DFT results

HSE06 hybrid DFT gives MgZn4Se4Te(100) surface (#44) (8.2 Å film) a surface energy σ of 0.34 J/m².
HSE06 hybrid DFT gives the (10-10) surface of Cu4Zn3Al2 (P-3m1) (3.6 Å film) (remark: doubtful: it includes the strain energy of another functional's geometry) a surface energy σ of 1.32 J/m².
HSEsol gives the (100) surface of CaZn3Al (I4mm) (10.4 Å film) (remark: doubtful: it includes the strain energy of another functional's geometry) a surface energy σ of 1.06 J/m².
r2SCAN meta-GGA gives Ba4Sr2Ca3(010) surface (#12) (4.7 Å film) a surface energy σ of 0.37 J/m².
HSE06 hybrid DFT gives MgCdZn2Te4(11-20) surface (#160) (6.6 Å film) a surface energy σ of 0.28 J/m².
TM predicts that the (100) surface of Cd5HgTe6 (C2) (20.7 Å film) (remark: doubtful: it includes the strain energy of another functional's geometry) has a surface energy σ of 0.31 J/m².
DFT-LDA gives Sc2SbS(11-20) surface (#160) (7.4 Å film) (remark: doubtful: it includes the strain energy of another functional's geometry) a surface energy σ of 1.18 J/m².
HSE06 hybrid DFT gives CsRbPdSe2(100) surface (#44) (7.6 Å film) (remark: doubtful: it includes the strain energy of another functional's geometry) a surface energy σ of 0.52 J/m².
r2SCAN+D3(BJ)-ATM gives In4HgTe3(010) surface (#13) (8.7 Å film) (remark: doubtful: it includes the strain energy of another functional's geometry) a surface energy σ of 0.41 J/m².
SevenNet-0 (machine-learned potential) gives Nb2Au3(110) surface (#139) (8.1 Å film) a surface energy σ of 1.20 J/m².
r2SCAN meta-GGA gives CrAl(101) surface (#129) (10.6 Å film) a surface energy σ of 2.64 J/m².
EAM (force field) gives Ta3W4Mo(110) surface (#123) (11.3 Å film) a surface energy σ of 2.24 J/m².
r2SCAN meta-GGA predicts that the (100) surface of BaHgAsF (P4/nmm) (8.9 Å film) has a surface energy σ of 0.52 J/m².
rigid-ion Morse (force field) predicts that the (010) surface of MgNd2TiO6 (P21/c) (8.4 Å film) has a surface energy σ of 1.41 J/m².
PET-OMat-S (machine-learned potential) gives MnFe2Ge(110) surface (#216) (4.0 Å film) a surface energy σ of 1.57 J/m².
SevenNet-0 (machine-learned potential) predicts that CsNa2CuS2(100) surface (#139) (4.9 Å film) has a surface energy σ of 0.22 J/m².
r2SCAN meta-GGA predicts that PdNiSn(10-10) surface (#189) (12.2 Å film) has a surface energy σ of 1.46 J/m².
PET-MAD-S 1.6 (machine-learned potential) predicts that the (100) surface of Cu2CdSiS4 (I-42m) (10.8 Å film) has a surface energy σ of 0.89 J/m².
HSE12s predicts that PdNi2InSb(11-20) surface (#156) (4.2 Å film) (remark: doubtful: it includes the strain energy of another functional's geometry) has a surface energy σ of 1.15 J/m².
r2SCAN meta-GGA predicts that the (0001) surface of Sc3Rh2 (P-3m1) (5.5 Å film) has a surface energy σ of 0.98 J/m².
SevenNet-0 (machine-learned potential) gives HfTiNbN3(11-20) surface (#156) (6.2 Å film) a surface energy σ of 2.06 J/m².
DFT (PBEsol) predicts that TaSnSe2(11-20) surface (#194) (8.5 Å film) has a surface energy σ of 0.97 J/m².
MS-PBEl gives the (11-20) surface of Au2AgInSb (P3m1) (4.3 Å film) (remark: doubtful: it includes the strain energy of another functional's geometry) a surface energy σ of 0.52 J/m².
PET-OMat-S (machine-learned potential) gives the (110) surface of Rh3Ni (Pmmm) (4.3 Å film) a surface energy σ of 1.96 J/m².
r2SCAN+rVV10 gives Cr2RhN(11-20) surface (#160) (8.0 Å film) a surface energy σ of 3.07 J/m².
r2SCAN+D3(BJ) predicts that Y2ScGaN4(010) surface (#12) (4.9 Å film) has a surface energy σ of 2.91 J/m².
DFT (PBEsol) predicts that the (010) surface of CuFe2S3 (Pnma) (4.8 Å film) has a surface energy σ of 0.88 J/m².
r2SCAN meta-GGA predicts that Pd7Au3(110) surface (#12) (7.6 Å film) has a surface energy σ of 1.65 J/m².
r2SCAN meta-GGA gives NbSiSb(100) surface (#129) (9.1 Å film) a surface energy σ of 1.70 J/m².
DFT (PBEsol) gives the (001) surface of Hf2N (Pnnm) (6.4 Å film) a surface energy σ of 2.61 J/m².
DFT (PBEsol) gives WRh3(10-10) surface (#194) (4.7 Å film) a surface energy σ of 2.79 J/m².
r2SCAN meta-GGA predicts that MgZn2-type BaMg2(10-10) surface (17.0 Å film) has a surface energy σ of 0.47 J/m².